DFT (PBEsol) run on Sc2TiAlO6 [P4/mmm] finished: density of states within about 0.2 eV of the Fermi energy = 0.406 states/eV per atom
DFT (PBE) run on Ni5Pd3 [I4/mmm], -0.5% biaxial strain parallel to (001) finished: density of states within about 0.2 eV of the Fermi energy = 1.649 states/eV per atom, degree of spin polarisation around E_F = -80.39 %, largest atomic spin magnetic moment = 0.856 μ_B, E(ε) − E(0) = 0.528 meV per atom, average in-plane stress (tensile positive) = -1.097 GPa
DFT (PBE) run on MnP-type CoAs finished: density of states within about 0.2 eV of the Fermi energy = 0.675 states/eV per atom
DFT (r2SCAN) run on Hf4CN3 [Cmmm], -0.5% biaxial strain in the (001) plane finished: density of states within about 0.2 eV of the Fermi energy = 0.259 states/eV per atom
DFT (PBEsol) run on ZrSi4CGe4 [R3m] finished: density of states within about 0.2 eV of the Fermi energy = 0.455 states/eV per atom
DFT (PBE) run on Ni3Ag3Al2 [R3m], at 20 GPa finished: density of states within about 0.2 eV of the Fermi energy = 0.463 states/eV per atom
DFT (PBE) run on Ru5Pt3Ni2 [P2/m] finished: density of states within about 0.2 eV of the Fermi energy = 1.365 states/eV per atom
DFT (PBE) run on Zr2V3N5 [R-3m], -2.25% uniaxial strain along [0001], other dimensions held finished: density of states within about 0.2 eV of the Fermi energy = 0.706 states/eV per atom, E(ε) − E(0) = 6.692 meV per atom, uniaxial stress (+ tensile, − compressive) = -10.06 GPa